Simulation summary

DFT (LDA) predicts that IrWO₄ (P2₁/c, #14) (remark: doubtful: it includes the strain energy of another functional's geometry) has an energy of formation of -1.74 eV per atom.
DFT (LDA) predicts that Sn₂AuCoHf₂ (R3m, #160) (remark: doubtful: it includes the strain energy of another functional's geometry) has an energy of formation of -0.57 eV per atom.